Task: estimate the HSE06+rVV10 on r²SCAN+rVV10 geometries result for single Ni atom on S-deficient freestanding monolayer 1T-HfS2, one S atom removed from the top surface (where it lands from above, in a periodic sheet of 47 atoms).
Answer: highest occupied molecular orbital (HOMO) energy with respect to the vacuum on the atom's side of the sheet -6.98 eV and lowest unoccupied level relative to vacuum on the atom side -4.78 eV

Q: What does DFT (PBEsol) give for the band of the Ge-Cl stretch of Cl bonded to Ge (one mode per cell) at the reacting site before the step Cl* + H* → HCl(g) (at the two atoms of one dimer (Ge-Cl and Ge-H)) on otherwise clean Si(001)-2×1 (2.4 nm² cell) (remark: not checked against measurements)?
A: The IR intensity per cell with the field normal to the surface is 15 km/mol.

Q: What does rev-vdW-DF2//r²SCAN+rVV10 give for the reaction SiCl2(g) + H* → SiHCl2* (insertion in a surface bond) at a surface Si atom on H-covered Si0.5Ge0.5(001) 2×1 surface, epitaxially strained by −2.0% to match Si (2.36 nm² cell) (remark: not checked against measurements; one random arrangement of the alloy)?
A: The binding energy before reaction (negative if bound) is -0.56 eV and the energy change on going from the separated reactants to the product is -1.72 eV.

Q: What does transition-state theory on rev-vdW-DF2//r²SCAN+rVV10 give for (cyclopentadienyl)tris(dimethylamido)hafnium adsorbed on a full inhibitor layer of 1,2,4-triazole (bound by triazole + NH2* → C2H2N3* + NH3; 3.4 per nm²), less one molecule per cell, on a-Si3N4 with 4.3 NH2/nm² and 4.3 NH/nm² (1.16 nm² cell, gas at 10 Pa) (remark: not checked against measurements; one patch of a glass that a learned potential made; the slab has a lower form; with estimated vibrations)?
A: The log10(θ) at adsorption-desorption equilibrium for the intact molecule, 250 °C, reactions ignored is -5.9.

Q: What does r2SCAN meta-GGA give for H interstitial in amorphous Ga-Zn-O (Ga:Zn = 1:2) (charge -1, with H bonded to Zn at 1.64 Å, Zn at 1.70 Å, and 2.65 Å from the nearest O) (remark: a learned potential made the glass; this method's wavenumbers just missed their lab check)?
A: The highest hydrogen mode frequency, harmonic is 1593 cm-1 and the net charge on H by Bader partitioning is -0.42 e.

Q: What does ωB97X-D3(BJ) give for gaseous SiS⁻ (doublet, anion of: silicon monosulfide)?
A: The vibrational zero-point energy is 0.040 eV and the harm. freq. is 650 cm-1.

Task: estimate the CCSD(T)//ωB97X-D3(BJ) result for the SiHF2 + Cl⁺ + 2e⁻ channel in the electron ionization of gas-phase SiHF2Cl (remark: not checked against measurements).
Answer: thermodynamic threshold energy at 0 K 17.92 eV

Task: estimate the LAK ΔSCF on r²SCAN geometries result for a Zn atom (neighbours O at 1.96, 1.98 and 2.06 Å; H at 1.67 Å; nearest metal In at 2.92 Å; 1.67 Å from the defect) at interstitial H (charge -1; as H on metal; nearest metals Zn at 1.7 Å, In at 1.8 Å, Ga at 2.8 Å, In at 3.2 Å and Zn at 3.2 Å) in amorphous oxide with a metal composition of In:Ga:Zn = 1:3:2 (remark: not checked against measurements; a learned potential made the glass; the structure isn't a minimum in HSE06; usually not the lowest form at this charge; without the cell's charged background, about 0.2 eV higher per unit of positive charge).
Answer: ΔBE(Zn 2p) relative to the Zn mean in the defect-free film 0.17 eV